First-principles data

| Crystal | Case | Functional | Remark | Result |
|---|---|---|---|---|
| bilayer of GaSe-type Ga2SSe (Se-Ga-Ga-S from the bottom) on GaS in AbbA AbbA stacking | stacking sequence read from the bottom up, capital letters denote anions, lattice-matched by strain | DFT-LDA | not checked against measurements | ΔE_stack w.r.t. AbbA BccB 49.07 meV per unit cell; interlayer distance between facing atomic planes 3.779 Å; electrostatic potential of the top vacuum region relative to the bottom one -228.7 mV |
| AA-stacked parallel bilayer of GaSe (AbbA AbbA) | anion sites in capitals, lowest plane first, at a biaxial strain of -2% | optB86b-vdW | not checked against measurements; sensitive to the choice of valence shells | ΔE_stack w.r.t. AbbA BccB 63.76 meV per unit cell; interlayer distance between facing atomic planes 3.848 Å |